Computed values

[r2SCAN] Ni12As5 in I4/m: ε_2^inter(3 eV) = 9.9, ε_2^inter(5 eV) = 6.6
[r2SCAN] AgAu5Ge in P4/mmm: ε_2^inter(0.5 eV) = 45, ε_2^inter(0.75 eV) = 27, ε_2^inter(1 eV) = 22, ε_2^inter(1.25 eV) = 19, ε_2^inter(1.5 eV) = 18, ε_2^inter(2 eV) = 11